DFT results

With r²SCAN, we obtain for the In_Ga-H_i associate in GaN (q = +1) (remark: such values missed their lab check, which had only other elements) an average change in gallium 2p binding energy from its perfect-crystal value for 2 atoms 2.2 Å from the defect center (initial-state approximation) of 0.77 eV, a Ga 2p initial-state CLS (binding-energy scale, perfect-crystal reference) of one atom at a distance of 2.3 Å from the defect centre of 0.72 eV and an average change in gallium 2p binding energy from its perfect-crystal value for 3 atoms 4.0 Å from the defect center (initial-state approximation) of 0.38 eV.